DFT results

| formula | symmetry | system | theory | remark | result |
|---|---|---|---|---|---|
| Mg3TiCo4 | P4/mmm | - | PBEsol+DMFT | - | largest long-lived d-shell local moment in the paramagnetic state 0.207 μ_B; largest instantaneous d-shell magnetic moment 1.637 μ_B; effective mass enhancement 1.492 |
| Ca2TiPt3Si4 (calcium titanium platinum silicide) | #115 | neutral native Si interstitial, supercell of 30 atoms | r²SCAN+D3(BJ)-ATM | - | average DOS within approximately ±0.4 eV of the Fermi level 0.430 states/eV per atom |
| YSc3GeBiTe2 | Pm | - | DFT (r2SCAN) | - | crystal density 6.061 g/cc; mean NN distance 2.853 Å; length of lattice vector a 7.264 Å; length of lattice vector b 4.174 Å; c lattice constant 7.264 Å; ∠(a, c) of the conventional cell 108.9 ° |
| ScTaGa | P4/nmm | (001) surface, 14.9 Å film | DFT (r2SCAN) | - | E_vac − EF 3.6 eV |
| A15 Mo3Ge | - | Sn substituting for Mo, 1-in-24 replacement | hybrid DFT (HSE06) | - | average DOS within approximately ±0.4 eV of the Fermi level 0.425 states/eV per atom |
| CoPd2Ni9 intermetallic | #123 | neutral Pd vacancy, supercell of 48 atoms | DFT (r2SCAN) | - | average DOS within approximately ±0.4 eV of the Fermi level 1.069 states/eV per atom; spin polarization around the Fermi energy -73.12 %; total magnetic moment per cell 38.44 μ_B; largest atomic spin magnetic moment 2.128 μ_B |
| tetragonal Nb4N3 | - | Ta substituting for Nb (5-fold site), 1-in-20 replacement | hybrid DFT (HSE06) | doubtful: it includes the strain energy of another functional's geometry | energy of substitution 0.1 eV |
| Ba2Au4Zn3Ga | P-4m2 | neutral Au vacancy (site 1 of 3), 30-atom cell | DFT (r2SCAN) | - | average DOS within approximately ±0.4 eV of the Fermi level 0.468 states/eV per atom |